{"formula": "(0001) scandium oxide surface", "sg": "R3̄c", "case": "7.1 Å thick film", "xc": "PBEsol", "electron affinity [eV]": 3.6}
{"formula": "CoNiGeSi", "sg": "P4mm", "case": "(110) surface, 6.6 Å film", "xc": "optB88-vdW", "remark": "doubtful: it includes the strain energy of another functional's geometry", "surface energy [J/m²]": 1.1}